DFT results

formula; system; method; remark; result
H-terminated Ge(111) (one H per surface Ge atom); etch step (*Ge)SiH3 + HF(g) → *GeH + SiH3F(g) (HF breaking the last Si-Ge back bond), A_cell = 1.25 nm²; r²SCAN+rVV10; this method missed its lab check on barriers; "E_a (from the adsorbed state) 1.45 eV; E_TS (relative to separated reactants) 1.27 eV; reverse barrier from the adsorbed products 2.21 eV"
α-cristobalite SiO2(101) with 4.9 single silanols per nm²; "reaction O-Zr(NEtMe)3* + O3 → O-Zr(NEtMe)2(NMeCHMe-OOOH)* (oxidant's insertion; following O-H* + Zr(NEtMe)4 → O-Zr(NEtMe)3* + HNEtMe; the grafted Zr is bonded to one O and one OH of the surface), 1.63 nm² cell"; r²SCAN+rVV10; "not checked against measurements; a higher saddle may lie on the way; a spin crossing wasn't calculated; an electron probably moves on adsorption; its electronic state is in doubt; one determinant describes ozone poorly; the surface has already gained unpaired spins"; E_a from the adsorbed state 0.61 eV
fluorinated monoclinic HfO2(-111), with 18.3 F per nm²; ligand transfer F* + SnCl4 → Cl* + SnFCl3, which hands Cl to a top Hf atom (originally bonded to 5 F and 3 O), 1.31 nm² cell; r²SCAN+rVV10; "this method missed its lab check on barriers; a higher saddle may lie on the way; a lower path may exist; the saddle may be that of another motion; the starting site has a lower form; the surface is metastable, as it has a lower form"; "E_a from the adsorbed state 0.77 eV; E_TS relative to the separated reactants 0.22 eV; reverse barrier from the adsorbed products 0.73 eV"
OH-covered bixbyite In2O3(111), bridging OH site density 3.4 per nm²; reaction O-H* + SnCl4 → O-SnCl3* + HCl (first ligand exchange), in-plane supercell area 1.78 nm²; r²SCAN+rVV10; "this method missed its lab check on barriers; a lower path may exist"; "E_a from the adsorbed state 1.39 eV; TS energy vs. separated reactants -0.57 eV; reverse barrier from the adsorbed products 0.32 eV; effective energy barrier including the desorption step (largest climb from any state to any later state) 1.51 eV"
clean (10-10) face of AlN; "reaction N2H4(g) → NH2* + NH2* (dissociative adsorption; NH2 goes to the Al atom and NH2 to the N atom) at two bonded surface atoms (bare Al and bare N), in-plane supercell area 1.23 nm²"; r²SCAN+rVV10; "this method missed its lab check on barriers; a lower path may exist; a spin crossing wasn't calculated; one fragment hasn't reached its own site"; "E_a from the adsorbed state 1.32 eV; TS energy vs. separated reactants -1.38 eV"
ZrF4(-111) in the β phase; ligand transfer F* + Ga(CH3)3 → CH3* + GaF(CH3)2, which hands CH3 to a top Zr atom (originally bonded to 6 F), 1.80 nm² slab cell; r²SCAN+rVV10; "this method missed its lab check on barriers; a higher saddle may lie on the way; a lower path may exist"; "E_a from the adsorbed state 0.40 eV; E_TS relative to the separated reactants -0.22 eV; reverse barrier from the adsorbed products 0.42 eV"
(0001) surface of β-Si3N4 terminated by NH2 (6.0 nm⁻²) and NH (6.0 nm⁻²); "etch step (*N)ZrF3 + HF(g) → *NH + ZrF4(g) (HF breaking the last Zr-N back bond; once the site has reacted with 2 HF; Zr in place of the reacting Si atom; the site also has a dative bond to *NH2), A_cell = 1.50 nm²"; RPBE//r²SCAN+rVV10; r2SCAN+rVV10 missed its lab check on barriers; "E_a (from the adsorbed state) 1.12 eV; overall E_a (max. rise from any state to a later one, incl. desorption) 1.12 eV"
(110) face of GaP, otherwise bare; "reaction Ga(CH3)2* → GaCH3* + CH3* (decomposition of an adsorbed fragment; the group's CH3 moves to a surface Ga atom that is bonded to its site, and its Ga atom bonds to a surface Ga atom that is bonded to its site) at two bonded surface atoms (Ga-CH3 and P-Ga(CH3)2), A_cell = 1.25 nm²"; r²SCAN+rVV10; this method missed its lab check on barriers; "E_a 0.53 eV; E_a (reverse) 0.36 eV"
H/InN(0001), with the reaction site excluded from the H coverage; "reaction CH3* + H* → CH2* + H2(g) (elimination from an adsorbed fragment; the group's H leaves with the other site's H) at two neighbouring top atoms (In-CH3 and In-H), three out of four top-layer atoms carry H, 1.30 nm² simulation cell"; RPBE//r²SCAN+rVV10; not checked against measurements; "activation energy E_a 2.26 eV; reverse barrier from the adsorbed products 0.85 eV"
bare anatase TiO2(101); reaction Sn(NMe2)4 → Sn(NMe2)3* + NMe2* (dissociative adsorption), 1.16 nm² cell; rev-vdW-DF2//r²SCAN+rVV10; "r2SCAN+rVV10 missed its lab check on barriers; crowded by its periodic images"; "activation energy E_a measured from the adsorbed state 0.07 eV; energy of the transition state with respect to the infinitely separated reactants -1.99 eV; E_a (reverse) 0.04 eV; overall kinetic barrier (largest E_later − E_earlier over all pairs of states) 0.07 eV"
(2×1)-reconstructed Si0.5Ge0.5(100) surface with each dimer atom terminated by one chlorine atom; "etch step (*Ge)(*Si)GeCl2 + HCl(g) → (*Ge)GeCl3 + *SiH (HCl breaking the Ge-Si back bond; once the site has reacted with 1 HCl), at the Ge initially bonded to Cl at 2.17 and 2.18 Å, Si at 2.41 Å and Ge at 2.45 Å, breaking its 2.41 Å bond, 1.22 nm² cell"; rev-vdW-DF2//r²SCAN+rVV10; "r2SCAN+rVV10 missed its lab check on barriers; a lower path may exist; includes the strain of a crowded layer; one random arrangement of the alloy"; "E_a (from the adsorbed state) 1.58 eV; E_TS (relative to separated reactants) 1.39 eV; E_a (reverse) 1.78 eV; E_a,overall (largest value of later-state energy minus earlier-state energy) 1.58 eV"
amorphous H12Si108 (a-Si:H, 10 at.% H); reaction Si-H + H2S → Si-SH + H2 of one molecule with one Si-H bond, average of 3 typical bonds; r²SCAN on r²SCAN+rVV10 geometries; "barely checked against measurements; a learned potential made the glass; probably about 0.2 eV too low, to judge by coupled cluster on molecules; at some sites it includes the molecule's move from another atom, where it may react more easily"; activation energy E_a from the lowest-energy pre-reaction state at the bond 1.40 eV
HfF4(-111); ligand transfer F* + AlCl(CH3)2 → Cl* + AlF(CH3)2, which hands Cl to a top Hf atom (originally bonded to 6 F), 1.78 nm² cell; rev-vdW-DF2//r²SCAN+rVV10; "r2SCAN+rVV10 missed its lab check on barriers; a higher saddle may lie on the way; a lower path may exist"; "E_a from the adsorbed state 0.19 eV; E_TS relative to the separated reactants -1.18 eV; reverse barrier from the adsorbed products 0.11 eV"
InF3 surface with (01-12) orientation; ligand transfer F* + Si(CH3)3(NMe2) → NMe2* + SiF(CH3)3, which hands NMe2 to a top In atom (originally bonded to 6 F), 1.17 nm² slab cell; HSE06-D3(BJ)//r²SCAN+rVV10; "r2SCAN+rVV10 missed its lab check on barriers; a lower path may exist"; "E_a from the adsorbed state 0.85 eV; E_TS relative to the separated reactants -0.12 eV; reverse barrier from the adsorbed products 0.60 eV"
clean Si(001)-2×1; "reaction Si(SiH3)4(g) → Si(SiH3)3* + SiH3* (dissociative adsorption; the two halves go to facing atoms of two dimer rows) at whichever two nearby dimer atoms give the lowest path (bare Si and bare Si), 2.36 nm² cell"; r²SCAN+rVV10; "this method missed its lab check on barriers; a barrierless path may exist; a lower path may exist; a spin crossing wasn't calculated; other bonds change too; the saddle covers only part of the step; the saddle may be that of another motion"; "E_a from the adsorbed state 0.09 eV; TS energy vs. separated reactants -0.81 eV; energy barrier of the reverse step 3.63 eV; overall kinetic barrier (largest cumulative energy climb between any state and a later one) 0.09 eV"
otherwise H-saturated diamond(001)-2×1 slab; reaction CH3* + H* → CH4(g) (recombinative desorption) at the two atoms of one dimer (C-CH3 and C-H), in-plane supercell area 1.01 nm²; r²SCAN+rVV10; "this method missed its lab check on barriers; a higher saddle may lie on the way; the saddle covers only part of the step"; "activation energy E_a 3.92 eV; reverse barrier from the adsorbed products 1.05 eV"